Computed values

the aqueous oxidation of the Si-Si bond of SiH2(OH)-Si(SiH3)3 (a cluster model of silicon) by H2O2, 3 further explicit waters, etchant at 1 mol/L, multistep oxidation by PBE0-D3(BJ)/SMD//B3LYP-D4 (remark: this method missed its lab check; the change with temperature is unreliable) -> log10 of the Eyring rate per bond in s⁻¹ (80 °C, 1 mol/L of etchant) 0.9
Cu(110) slab, initially bare, with I surface coverage of 11.2 atoms per square nanometre, reaction I(g) → I(surface), 0.72 nm² cell by r2SCAN+rVV10 (remark: this method missed its lab check; a rebuilt layer, which a real surface needn't reach) -> mean reaction energy (from zero up to this coverage) -2.44 eV
(100) face of Cu<sub>2</sub>O with 5.6 bridging OH groups per square nanometer, as a model of natively oxidized copper, against amorphous SiO<sub>2</sub> with 4.1 OH groups per square nanometer, initial uptake of tricarbonyl(trimethylenemethane)ruthenium after the inhibitor aniline (100 Pa; a layer with a one-molecule gap in each cell wherever it stays), precursor at 10 Pa by transition-state theory on rev-vdW-DF2//r2SCAN+rVV10 (no better than guessing on published processes) (remark: this method missed its lab check on sticking probabilities; first steps on ideal surfaces, not a film's selectivity; one patch of a glass that a learned potential made; the reference surface relaxed to a lower form; the slab has a lower form; this approach missed its lab check on selectivity; uptake on oxidised Cu is rough) -> log10 of the uptake rate on oxidised Cu over that on SiO2 (150 °C) -14.5
low-density a-InGaZnO<sub>4</sub> (ρ = 5.53 g/cm³), O atom (bonded to 3 Ga; 2.68 Å from the defect) at an O vacancy holding one H (charge -1; as H on metal; the missing O was bonded to 1 In, 1 Ga and 2 Zn; nearest metals Ga at 1.9 Å, Zn at 2.0 Å, In at 2.2 Å, Zn at 2.7 Å and Ga at 3.5 Å) by DFT (r2SCAN) (remark: such values missed their lab check; a learned potential made the glass; it may ionize in a larger cell; metals trap two of the electrons, and in HSE06 such forms are almost never as stable as charge +1) -> quadrupole coupling C_Q of ¹⁷O 5.15 MHz, field-gradient asymmetry η 0.29
elemental silicon-I, Sn–C complex (Sn<sub>Si</sub>–C<sub>Si</sub>), charge 0, C3v symmetry, local vibrational mode: the highest of 2, 2-fold degenerate by PBEsol at r2SCAN's lattice -> harmonic wavenumber (64-site cell, one k-point) 636 cm-1
native copper oxide modeled as Cu<sub>2</sub>O(100) with 5.6 bridging OH nm⁻², tricarbonyl(trimethylenemethane)ruthenium adsorbed on a full inhibitor layer of (dimethylamino)trimethylsilane (bound by SiMe3(NMe2) + H* → SiC3H9* + C2H7N; 2.8 per nm²), less one molecule per cell,, 1.43 nm² cell by optB88-vdW//r2SCAN+rVV10 (remark: not checked against measurements) -> molecular adsorption energy (negative if bound) -0.90 eV
Cu_6/ML-WS<sub>2</sub> (ML = monolayer), unreacted with the surface by DFT-PBEsol (remark: the same calculation in r2SCAN+rVV10 missed its lab check; the flat form isn't level) -> energy of the heaped or upright form less the flat-lying form -0.28 eV
zinc-blende Ge<sub>0.5</sub>Si<sub>0.5</sub> [F-43m], Mg at an interstitial site, ordered model, charge +2 by DFT (r2SCAN) -> distance from Mg to Si (the 4 nearest Si) 2.55 Å, stretching force constant between Mg and Si (the 4 nearest Si) 4.6 eV/Å², distance from Mg to Ge (the 6 nearest Ge) 2.84 Å, stretching force constant between Mg and Ge (the 6 nearest Ge) 1.8 eV/Å²